With r²SCAN on HSE06 geometries, we obtain for the Al–Sc complex (AlMg–ScMg) in cubic MgO (Fm-3m, #225) (charge +1, spin 1/2, about C2v symmetry, nucleus: Mg with 6 O at 2.08 to 2.35 Å, 2.99 Å from the atom with the most spin, mean of 2 alike) an e²qQ/h for ²⁵Mg of 5.90 MHz and a Voronoi spin population of the atom of 0.024 electrons.